First-principles data

* orthorhombic Ca₂PtP (Amm2), (010)-oriented surface, 6.4-Å-thick slab: HISS calculated band gap 0.0 eV
* cubic Mo (Im-3m), titanium substitutional, 1 of 32 replaced: BEEF-vdW (remark: doubtful) substitution energy -0.9 eV
* trigonal Sc₃SnCN (P-3m1): LDA density of states within about 0.4 eV of the Fermi level 0.352 states/eV per atom
* monoclinic HgMg₂TeSSe (Pm): HSE calculated band gap 1.4 eV
* MgRuO4 (P2/c), (001) surface, 12.6 Å film: AM05 surface energy 1.2 J/m2
* TaCu₅, (101) slab, film thickness ca. 10 Å, Miller indices {301} referred to the underlying tetragonal lattice: GGA-PBEsol density of states within about 0.2 eV of the Fermi level 0.456 states/eV per atom
* Mg3VO4 (P2/c): GGA-PBEsol largest spin moment on one atom 2.012 μB
* cubic LaScAl₄ (F-43m), zirconium on the scandium site, 1 of 4 replaced: LDA density of states within about 0.4 eV of the Fermi level 0.606 states/eV per atom
* cubic ScPdNiGa (F-43m): M06-SX density of states within about 0.4 eV of the Fermi level 0.337 states/eV per atom
* orthorhombic MgSn₂O₃ (Pmmn), neutral magnesium self-interstitial, supercell size: 24 atoms, reference: pure elements: LAK (remark: doubtful: it includes the strain energy of another functional's geometry) defect formation energy 0.1 eV
* Ba3SrPt3 (R-3), (0001) surface, 12.0 Å film: LDA calculated band gap 0.0 eV
* tetragonal IrRhNi₂ (P4mm), copper on the nickel site (next to 4 Ir and 8 Ni), 1 of 16 replaced: r²SCAN density of states within about 0.4 eV of the Fermi level 1.282 states/eV per atom, spin polarisation near the Fermi level -22.54 %, net spin moment of the cell 11.77 μB, largest spin moment on one atom 0.786 μB
* MgZn6Ga2 (Immm), (010) surface, 3.7 Å film: r²SCAN density of states within about 0.2 eV of the Fermi level 0.424 states/eV per atom
* tetragonal RhSn₄ (P4/nbm), (100)-oriented surface, 12.6-Å-thick slab: MS0 work function 4.2 eV
* monoclinic MgBi₂O₄ (C2/m): mTASK calculated widest gap near the Fermi level 3.926 eV, calculated gap between filled and empty levels 3.926 eV
* orthorhombic Sr₂Cu₂Zn (Immm), (100)-oriented surface, 8.5-Å-thick slab: r²SCAN surface energy 0.7 J/m2
* tetragonal Hf₅Pd₃ (P4/mmm): MACE-MPA-0 (machine-learned potential) volume 19 Å³/atom
* CoPtSi (F-43m), (110) surface, 3.9 Å film: GGA-PBEsol mean distance to the nearest neighbour 2.356 Å, distance between the film's outermost nuclei 2.061 Å, shortest distance between two atoms 2.348 Å
* monoclinic Sb₃AsS₆ (P2₁/m): v2-sregTM calculated band gap 0.3 eV
* monoclinic Ti₇FeCo₅ (Cm): r²SCAN (remark: doubtful) calculated band gap 0.0 eV
* cubic ZrNi₄In (F-43m), palladium on the nickel site, 1 of 16 replaced: LDA (remark: doubtful: it includes the strain energy of another functional's geometry) substitution energy 0.0 eV
* tetragonal NbNi₂Si₂ (I4/mmm), (100)-oriented surface, 7.2-Å-thick slab: r²SCAN density of states within about 0.2 eV of the Fermi level 0.755 states/eV per atom
* 2H-NbSe₂, aluminum on the niobium site, 1 of 8 replaced: r²SCAN+D3(BJ) lattice constant a 3.466 Å, lattice constant c 12.93 Å, mean distance from the doped site to its 6 nearest neighbours 2.602 Å, change in volume per atom 0.573 %
* Sc4In2AlN7 (Cm), neutral Sc vacancy (site 1 of 4), 42-atom cell: TASK (remark: doubtful: the moment doesn't fit the electron count, so bands are partly filled on this k-mesh) net spin moment of the cell 2.695 μB, largest spin moment on one atom 0.482 μB
* LiScIrSb (F-43m), (110) surface, 9.0 Å film: HISS calculated band gap 0.0 eV
* rhombohedral Bi₂S₂Se (R-3m), atomically thin sheet, 2L: N12-SX electron affinity 5.0 eV
* tetragonal Sr₄SbTe₂Cl (I4/mmm): HSE calculated band gap 1.8 eV
* HfZrAu2 (P4mm), neutral O interstitial, 32-atom cell: r²SCAN largest shift of a host atom 0.091 Å
* NbWMo2 (F-43m), (110) surface, 9.0 Å film: LDA (remark: doubtful: it includes the strain energy of another functional's geometry) surface energy 3.2 J/m2
* rhombohedral ScPt₃Ga₃ (R-3): MACE-MPA-0 (machine-learned potential) volume 17 Å³/atom
* cubic TiTaMnIr (F-43m), (110)-oriented surface, 6.5-Å-thick slab: rMS-RPBEl work function 4.4 eV
* tetragonal Ba₂Au₅Sb₃ (P-4m2): r²SCAN volume 27 Å³/atom